Calculated properties

## Al3Ir in P63/mmc, free-standing 0.39 nm thick (0001) film, 3 atomic layers, both faces Al-terminated and cut 1.32 Å above the next Al/Ir layer, 300 K, current along [1-100]
PBEsol + non-self-consistent spin-orbit coupling on rescaled r2SCAN geometries results
remark: not checked against measurements; run without spin, though it may be magnetic
ballistic-limit G/W (chemical potential shift Δμ = -0.2 eV): 2.22 G₀/nm
ballistic-limit G/W (chemical potential shift Δμ = -0.1 eV): 2.41 G₀/nm
ballistic-limit G/W (chemical potential shift Δμ = +0.1 eV): 4.25 G₀/nm
ballistic-limit G/W (chemical potential shift Δμ = +0.2 eV): 4.17 G₀/nm

## rock-salt MgO with 1 Zn for Mg in 16 formula units, stress-free
r2SCAN+rVV10 results
remark: not checked against measurements
energy ΔE relative to a phase-separated mixture of 0.937 MgO (B1) and 0.063 ZnO (B4): 8.3 meV per formula unit

## wurtzite aluminium nitride in P6₃mc, no. 186, Nᵢ-Y_Al associate, charge +2, spin 1/2, about C1 symmetry, nucleus: N with 4 Al at 1.86 to 1.89 Å, 2.69 Å from the atom with the most spin
PBEsol on HSE06 geometries results
¹⁴N isotropic hyperfine coupling constant: 7.76 MHz
¹⁴N anisotropic hyperfine constant b (A∥ = a + 2b): 3.09 MHz
quadrupolar coupling constant C_Q for nitrogen-14: 0.28 MHz
N↑ − N↓ in the atom's Voronoi cell: 0.059 electrons

## amorphous oxide of In and Ga in the atomic ratio 2:1, Ga atom (bonded to 4 O; 3.96 Å from the defect) at an O vacancy (charge 0; the missing O was bonded to 4 In; nearest metals In at 1.8 Å, In at 1.9 Å, In at 2.4 Å, In at 2.5 Å and Ga at 3.5 Å)
r2SCAN results
remark: not checked against measurements; a learned potential made the glass; with the core hole its sign may differ
Ga 1s binding energy shift in the initial-state approximation, relative to the Ga mean in the pristine film: 0.12 eV
change in the atom's initial-state Ga 1s binding energy on introducing the defect: 0.01 eV

## Ag in place of one Ti atom in the top plane of the Ti(0001) surface
BEEF-vdW on rescaled rev-vdW-DF2 geometries results
remark: the same calculation in rev-vdW-DF2 missed its lab check on pure metals; magnetic, but relaxed without spin
substitutional energy of Ag at the Ti site (μ_Ag and μ_Ti from the pure solids): -0.57 eV
energy of segregation from the corresponding site 4.5 Å deep to this site (negative if favorable): -0.90 eV

## α-cristobalite SiO2(101) with 4.9 F per nm², C atom (in C2H6N; bonded to 3 H and N; one of 2 alike) of reacted Zr(NMe2)4 (split into C6H18FN3Zr (with F from the slab, on O and Si) and C2H6N (on Si)), coverage 0.61 per nm²
HSE06 ΔSCF on r2SCAN+rVV10 geometries results
remark: its lab check passed, but had no case like this; other products may be lower
E_B(C 1s) (adsorbate-free surface E_vac = 0, calibrated to one experimental line): 291.84 eV

## diffusion of the pair of substitutional W and a vacancy on Al sites along the Σ5 (310)[001] symmetric tilt grain boundary in CsCl-type IrAl
r2SCAN results
remark: not checked against measurements
E_m along [1-30]: 5.47 eV

## amorphous In-Ga-Zn-O (In:Ga:Zn = 1:1:2), O atom (neighbours Ga at 1.84 Å (which has 4 O), Zn at 1.95 Å (4 O), In at 2.04 Å (5 O); 2.58 Å from the defect) at interstitial H (charge -1; as H on metal; nearest metals Zn at 1.7 Å, Ga at 1.7 Å, Zn at 2.6 Å, Ga at 3.2 Å and In at 3.3 Å)
HSE06 on r2SCAN geometries results
remark: such values missed their lab check; a learned potential made the glass; usually not the lowest form at this charge; includes a lasting rearrangement of the glass
C_Q(¹⁷O): 4.43 MHz
asymmetry η_Q of the quadrupole coupling tensor: 0.51

## amorphous oxide of In and Ga in the atomic ratio 3:1, In atom (neighbours O at 2.02, 2.14, 2.19, 2.22 and 2.26 Å; nearest metal In at 3.18 Å), quenched sample no. 6, free of defects
LAK ΔSCF on r2SCAN geometries results
remark: not checked against measurements; a learned potential made the glass
In 3d binding energy relative to the average for indium in the defect-free film: 0.35 eV

## h-BN in P63/mmc, C on B's site next to C on B's site, at the measured lattice, charge +1, spin 1/2, about C2v symmetry, nucleus: B with 3 N at 1.44 to 1.47 Å, 2.5 Å from the atom with the most spin, mean of 2 alike
r2SCAN on HSE06 geometries results
remark: in a test radical the isotropic part was over 25% off the all-electron value
a_iso(¹¹B): 2.93 MHz
A_dip(¹¹B) (A∥ = A_iso + 2A_dip): 1.36 MHz

## Cl-doped wurtzite CdS (P6₃mc) with Cl on 2.78% of the S sites (5.5×10²⁰ cm⁻³), periodic doping, neutral charge state, lattice vectors held at pristine r2SCAN+rVV10 values, SOC off
LAK on r2SCAN geometries results
remark: not checked against measurements
root-mean-square matrix element for electron scattering by dopants, multiplied by the cell volume, at wavevector transfer 0.47 Å⁻¹ and 0.85 eV from the band edge: 82 eV Å³

## 4H-carborundum, V_Si-Ti_Si associate, hk configuration on Si sites, total magnetic moment 2 μ_B for q = -2 and 1 μ_B for q = -3
r2SCAN results
remark: such energies were too low in their lab check
vertical photoionisation energy for electron release from charge state -3: 0.69 eV
classical (Franck-Condon) emission energy for radiative hole capture at charge -3: 1.92 eV
vertical optical transition energy for hole ionization at q = -2: 2.56 eV

## thermal ALD process for Ti₅Si₃ with TiF₄ as the first precursor and SiH₂Cl₂ as the second reactant on Si- and Ti-co-terminated Ti₅Si₃(0001), doses: 10 Pa for 2 s then 100 Pa for 10 s, with 5 s purges
a mean-field microkinetic model on rev-vdW-DF2 (worse than guessing on published processes) results
remark: this model missed its lab check; some by-products' volatility is assumed; etching; that may be false, as this functional puts deposition too far uphill
net growth per cycle (GPC) of Si at 200 °C: -0.12 atoms/nm²
net growth per cycle (GPC) of Ti at 200 °C: -0.21 atoms/nm²

## Cl-doped ZnTe (F-43m, 6.25% of Te sites substituted, 1.1×10²¹ cm⁻³), periodic doping, neutral charge state, lattice vectors held at pristine r2SCAN+rVV10 values, SOC off
LAK on r2SCAN geometries results
remark: the same calculation in HSE06 missed its lab check
computed Δ(E_C − E_V) of the pristine host with the same density n of jellium-compensated electrons: -0.010 eV

## hydroxylated monoclinic ZrO2(-111), with 4.5 bridging OH per nm², C atom (bonded to 3 F and C; one of 2 alike) of intact adsorbed hexafluoroacetylacetone (enol), coverage 0.75 per nm²
r2SCAN ΔSCF on r2SCAN+rVV10 geometries results
remark: not checked against measurements; at best metastable, as a reacted form is lower; a bond of the surface opens
C 1s core-level shift relative to C bonded to 3 F and C in gas-phase Hhfac, averaged over 2 such atoms: -2.07 eV
initial-state part of the C 1s shift (relative to C bonded to 3 F and C in gaseous Hhfac, a mean over 2 such atoms): -0.94 eV
final-state (screening) part of the C 1s shift (relative to C bonded to 3 F and C in gaseous Hhfac, a mean over 2 such atoms): -1.13 eV

## clean GaP(001)-2×4 mixed-dimer model, reaction AsH2C(CH3)3(g) → AsHC(CH3)3* + H* (dissociative adsorption; AsHC(CH3)3 goes to the Ga atom and H to the P atom) at the two atoms of one dimer (bare Ga and bare P), lateral cell size 2.36 nm²
HSE06-D3(BJ)//r2SCAN+rVV10 results
remark: its k-points omit Γ, so the gap may be too wide
computed band gap of the thin slab before the reaction step (surface states included): 1.94 eV
highest occupied orbital energy E_HOMO of the unreacted slab (vacuum level at zero): -5.05 eV
slab LUMO energy relative to vacuum before the reaction step: -3.12 eV
computed thin-slab E_g at the TS including surface states: 1.88 eV
computed final-state thin-slab band gap (products adsorbed, surface states included): 1.92 eV

## amorphous Al₂O₃ surface with F at an areal density of 7.2 atoms/nm², C atom (bonded to 2 F and C; C-F 1.30 Å, C-C 1.33 Å) of intact adsorbed hexafluorobutadiene, adsorption density 0.90 nm⁻²
r2SCAN ΔSCF on r2SCAN+rVV10 geometries results
remark: its lab check passed, but had no case like this; one small patch, and a learned potential made the glass; the surface is metastable, as it has a lower form
E_B(C 1s) (adsorbate-free surface E_vac = 0, calibrated to one experimental line): 296.88 eV

## A-type lanthanum(III) oxide, Hᵢ-V_La associate, charge -2, C1 but nearly Cs symmetry, local vibrational mode: the 3rd highest of 3, a bend or wag of H across its bond to O
PBEsol at r2SCAN's lattice results
remark: its lab check passed, but had no case like this; may lie within the host's longitudinal optical band
harmonic vibrational frequency: 533 1/cm

## zinc-blende ZnSe in F-43m, N on Se's site next to a vacancy of Se, charge -1, atom: Se with 4 Zn at 2.44 to 2.55 Å, 3.9 Å from the defect
PBEsol ΔSCF on r2SCAN geometries results
remark: such values missed their lab check, which had only other elements
Se 3d binding energy shift with respect to the pristine bulk: -0.38 eV

## N vacancy with added F near the Al₂SiO₅/GaN(0001) interface, d = 0.8 Å into GaN, interface 2: N-polar GaN(000-1)/Al₂SiO₅
HISS results
remark: one site in one model; one charge is only metastable; includes a wider rearrangement of the stack; the same calculation in HSE06 missed its lab check
Fermi level position above the GaN VBM where the stable charge state changes between +2 and +1: 4.24 eV

## bare monoclinic HfO2(-111), C atom (bonded to H, C and 2 Co) of intact adsorbed dicobalt hexacarbonyl tert-butylacetylene, coverage 0.76 per nm²
r2SCAN on r2SCAN+rVV10 geometries results
remark: at best metastable, as a reacted form is lower
ground-state QTAIM charge of C: -0.26 e
atoms-in-molecules (AIM) charge on C with the core vacancy present and its charge counted: -1.23 e
extra electrons in the adsorbate's Bader volumes with the core hole relative to the ground state (overestimate of charge transfer): 0.15

## gaseous Mo(CO)5(py), name: pentacarbonyl(pyridine)molybdenum
G0W0@ωB97X-D3(BJ)//ωB97X-D3(BJ) results
remark: not checked against measurements
electron binding energy of occupied level 25, numbered downward from the highest with degenerate levels taken together: 26.1 eV
electron binding energy of occupied level 26, numbered downward from the highest with degenerate levels taken together: 30.0 eV
electron binding energy of occupied level 27, numbered downward from the highest with degenerate levels taken together: 33.2 eV
electron binding energy of occupied level 28, numbered downward from the highest with degenerate levels taken together: 34.1 eV

## aqueous cleavage of the Si-Si bond of SiHF-Si on an edge of a ten-atom cage cut from silicon and capped with H, as on a (100) face (a cluster model of silicon) by acid hydrolysis with H3O⁺, plus 3 explicit H2O, etchant conc. 1 M, proceeding associatively
ωB97M-V/SMD//B3LYP-D4 results
remark: this method missed its lab check; probably too high, as the hydronium must stay beside the bond
E_el(reactant complex) − E_el(separated reactants): -26.3 kJ mol⁻¹
electronic energy of the first transition structure (Si–O formation accompanied by 2 H transfers) measured from the reactants at infinite separation: 56.3 kJ mol⁻¹
E_el(adduct intermediate) − E_el(separated reactants): 52.5 kJ mol⁻¹
ΔE(TS2) relative to separated reactants, Si-Si bond cleavage with 2 H transfers: 73.4 kJ mol⁻¹
electronic energy of the post-reactive complex measured from the reactants at infinite separation: -93.4 kJ mol⁻¹

## amorphous In-Zn oxide (In:Zn = 5:1), In atom (bonded to 5 O; 2.05 Å from the defect) at an O vacancy (charge +2; the missing O was bonded to 3 In; nearest metals In at 1.9 Å, In at 2.0 Å, In at 2.2 Å, In at 3.7 Å and In at 3.9 Å)
LAK on r2SCAN geometries results
remark: such values missed their lab check, which had only other elements; a learned potential made the glass
¹¹⁵In nuclear quadrupole coupling constant (C_Q): -349 MHz